amorphous In-Zn oxide (In:Zn = 1:1), O atom (bonded to 3 In and 1 Zn; 3.63 Å from the defect) at an O vacancy (charge 0; the missing O was bonded to 4 In; nearest metals In at 1.7 Å, In at 2.2 Å, In at 2.3 Å, In at 2.6 Å and Zn at 3.1 Å) by r2SCAN (remark: not checked against measurements; a learned potential made the glass; includes a lasting rearrangement of the glass; with the core hole its sign may differ) => initial-state ΔBE(O 1s) vs. the O mean in the defect-free film 0.07 eV, O 1s BE shift (initial state only, same atom, defective minus pristine) -0.06 eV
gas-phase reaction CH3C(CH3)NCCH → CH3C(CH2)NCCH + H by r²SCAN-D4//PBE0-D3(BJ) => ΔH_298K of reaction 332.5 kJ mol⁻¹
surface reaction PH(ads) → H(ads) + P(ads) on Co/Si-terminated CoSi(100) by rev-vdW-DF2 (remark: this method missed its lab check) => activation barrier relative to the adsorbed reactant 0.01 eV
single Pt atom adsorbed on Al(111) by PBEsol (remark: the same calculation in r2SCAN+rVV10 missed its lab check on metal adatoms) => adsorption energy referenced to the isolated gas-phase atom (negative if bound) -6.728 eV